When Bi on Al's site in In3AlAs4 in P-43m (an ordered alloy) is calculated with HSE06, the distance from the Bi atom to its nearest neighbour, As (charge +2) is 2.70 Å, the displacement of the Bi atom from the lattice site (charge +2) is 0.00 Å, the distance from the Bi atom to its nearest neighbour, As (charge 0) is 2.81 Å and the displacement of the Bi atom from the lattice site (charge 0) is 0.01 Å.